crystal, method, Os-C distance to the leaving ligand in the reactant [Å], total Wiberg-Mayer bond order to the leaving ligand, relaxed force constant of the bond that breaks [N/m], Bader charge on the leaving ligand in the reactant [e], electronic dissociation energy to unrelaxed fragments [kJ/mol]
gas-phase reaction Os(CO)3 → Os(CO)2 + CO, PBE0-D3(BJ), 1.913, 1.02, 299, -0.24, 294